First-principles data

clean TiN(100), reaction HfCl4 → HfCl3* + Cl* at a full inhibitor layer of pyridine (bound by pyridine → C5H4N* + ½ H2; 4.5 per nm²), 1.78 nm² supercell, gas pressure 10 Pa by transition-state theory on r2SCAN+rVV10 (remark: not checked against measurements; from a constrained structure, not a true saddle; other bonds change too; the inhibitors move aside, over an unknown barrier; the top may be a constrained point on the way into the layer; the top may be too high; with estimated vibrations) -> log10(A / s⁻¹) for the reaction from the adsorbed state at 250 °C 12.0, log10 of the rate constant from the adsorbed state in s⁻¹ at 250 °C -1.9, log10 of the rate constant of the reverse reaction in s⁻¹ at 250 °C 1.3, log10 of the site-normalized forward reaction rate in s⁻¹ at 250 °C, treating the reaction as irreversible -11.5
clean tungsten (110) surface, reaction Mo(C6H6)2 → Mo(C6H6)* + C6H6* at a full inhibitor layer of butanethiol (bound by BuSH → C4H9S* + ½ H2; 6.1 per nm²), 1.48 nm² supercell, gas pressure 10 Pa by transition-state theory on r2SCAN+rVV10 (remark: not checked against measurements; from a constrained structure, not a true saddle; the inhibitors move aside, over an unknown barrier; with estimated vibrations) -> log10(A / s⁻¹) for the reaction from the adsorbed state at 250 °C 11.0, log10 of the rate constant from the adsorbed state in s⁻¹ at 250 °C -69.4
bare Cu(111), reaction Ru(tmm)(CO)3 → Ru(tmm)(CO)2* + CO* (Ru(tmm)(CO)3 = tricarbonyl(trimethylenemethane)ruthenium) at a full inhibitor layer of 1,3-dimethylimidazol-2-ylidene (bound by IMe → C5H7N2* + ½ H2; 3.4 per nm²), 1.48 nm² cell, gas at 10 Pa by transition-state theory on r2SCAN+rVV10 (remark: not checked against measurements; an unconfirmed saddle; with estimated vibrations) -> log10(A / s⁻¹) for the reaction from the adsorbed state at 250 °C 12.6, log10 of the rate constant from the adsorbed state in s⁻¹ at 250 °C -3.8, log10 of the rate constant of the reverse reaction in s⁻¹ at 250 °C -3.1, log10 of the reactive sticking coefficient at 250 °C -17.8